First-principles data

Crystal & Symmetry & Case & experimental value & Theory & Result \\
\hline
Mo$_2$WTaAs$_4$ & Pmm2 & - & - & MS2 & density of states within about 0.4 eV of the Fermi level 0.489 states/eV per atom \\
SnSe2 & - & sheet, two layers, parallel, Se over Se & - & r2SCAN & ionization energy 6.3 eV \\
HgPbTe$_2$ & - & nanosheet & - & LDA & electron affinity 5.0 eV \\
MoSeTe & - & sheet & - & PBE+D3(BJ) & lattice constant a 3.393 Å; mean distance to the nearest neighbour 2.600 Å; height between the outermost atoms 3.498 Å \\
Sn$_2$Si$_2$CGe$_3$ & Pmm2 & - & - & PBEsol & formation energy 0.3 eV/atom \\
NbTaCN & P3m1 & - & - & PBE & density of states within about 0.4 eV of the Fermi level 0.504 states/eV per atom \\
magnesium chloride (MgCl$_2$) & - & nanosheet, two layers, parallel, Cl over Mg & - & PBE+D4 & ionization energy 8.2 eV \\
PtFeNi$_6$ & R$\bar{3}$m & 2 + 2 superlattice & - & PBE & density of states within about 0.4 eV of the Fermi level 1.208 states/eV per atom; spin polarisation near the Fermi level -54.99 %; largest spin moment on one atom 2.919 μB \\
Al2SbAs & P-4m2 & 1 + 1 superlattice & - & PBE & bulk modulus 57 GPa \\
Mo$_2$Se$_3$Te & P3m1 & - & - & PBE+D3(BJ) & density 7.416 g/cm³; mean distance to the nearest neighbour 2.562 Å; lattice constant a 3.331 Å; lattice constant c 12.96 Å; mean distance from Mo to its 6 nearest neighbours 2.577 Å \\
NbZrC$_2$ & P4/mmm & - & - & PBE & density of states within about 0.4 eV of the Fermi level 0.313 states/eV per atom \\
indium monotelluride (InTe) & - & nanosheet & - & optB86b-vdW & ionization energy 5.6 eV \\
Co$_2$Rh$_2$Ru$_2$TiTa & Pmmm & 1 + 1 superlattice & - & SevenNet-0 (machine-learned potential) & formation energy -0.3 eV/atom \\
wurtzite CdS & P63mc & - & electron mass 0.2 m_e (300 K) & PBE & mean electron effective mass 0.12 m_e \\
FeScBi$_2$O$_6$ & R3 & 1 + 1 superlattice & - & SevenNet-l3i5 (machine-learned potential) & shear modulus (Hill average) 45.60 GPa; Young's modulus (Hill average) 119.2 GPa; highest zone-centre vibration of the computed cell 612.4 cm⁻¹; Poisson's ratio (Hill average) 0.307; longitudinal speed of sound in a polycrystal 4.644 km/s; transverse speed of sound in a polycrystal 2.451 km/s \\
full-Heusler InMnCu$_2$ & - & - & density 8.24 g/cm³ (Heusler), a = 6.187 Å (Cu2MnAl type) & PBEsol & density 8.718 g/cm³; mean distance to the nearest neighbour 2.638 Å; lattice constant a 6.093 Å; mean distance from Cu to its 8 nearest neighbours 2.638 Å \\